Computed values

r²SCAN+SOC gives tetragonal CdHf5 (space group P4/mmm) (+1% axial strain in the [100] direction) a mean atomic volume of 22.0 Å³ per atom.
AM05 predicts that tetragonal Au2Ti (space group I4/mmm) has a calculated E_gap of 0.00 eV.
PBEsol gives rhombohedral Mg5S2Se2Te (space group R3m) a calculated E_gap of 1.31 eV.
HSE06 gives monoclinic Hg2Mg4Se4TeS (space group Cm) a mean atomic volume of 27.8 Å³ per atom.
WC gives BaIn2Te4 (space group Cccm) (remark: doubtful: it includes the strain energy of another functional's geometry) an enthalpy of formation of -0.77 eV atom⁻¹.
r2SCAN predicts that tetragonal InAgY4 (space group P4/mmm) has an enthalpy of formation of -0.31 eV atom⁻¹.
HSE06 predicts that tetragonal Cd3FeSe4 (space group P-42m) has a mean atomic volume of 27.7 Å³ per atom.
r2SCAN gives Heusler GaMnCo2 (space group Fm-3m) (ε_biax = +1% in the (111) plane) a mean atomic volume of 11.6 Å³ per atom.
SevenNet-0 (machine-learned potential) gives Ba2InPO6 (space group Fm-3m) an isotropic shear modulus μ (Hill approximation) of 78.90 GPa, a VRH Young's modulus of 198.2 GPa, an elastic constant C11 of 204.5 GPa, an elastic constant C12 of 100.6 GPa, an elastic constant C44 of 104.4 GPa and a VRH Poisson's ratio of 0.256.
HSE06 gives rhombohedral ScCdSbTe (space group R3m) a calculated E_gap of 2.23 eV.
rVV10 gives trigonal MoVSe3Te (space group P3m1) a bulk modulus K of 44 GPa.
MACE-MPA-0 (machine-learned potential) gives tetragonal Mg4CsSb3 (space group P4/mmm) (at 2 gigapascals) a lowest Γ-point phonon frequency excluding acoustic modes (imaginary reported as negative) of 47.00 1/cm.
HSE06 gives HgZnSe2 (space group I-42d) an enthalpy of formation of -0.59 eV atom⁻¹.
MACE-MPA-0 (machine-learned potential) predicts that chalcopyrite GaAgS2 (space group I-42d) (ε_biax = -4.5% in the (001) plane) has an E_strained − E_unstrained of 17.13 meV/atom and an avg. in-plane stress (+ = tension) of -2.812 GPa.
PBEsol predicts that trigonal Pt2Ni3Co (space group P3m1) (remark: without LO-TO splitting) has a highest phonon wavenumber at q = 0 (without LO–TO splitting) of 290 1/cm.
HSE06 gives CsCl-type FeCo (ε_biax = -2% in the (111) plane) a lowest Γ-point phonon frequency excluding acoustic modes (imaginary reported as negative) of 272.0 1/cm.